First-principles data

Calculations on the Zr₈TaN₉ (001) surface (space group #139) with r2SCAN yield a work function of 2.3 eV.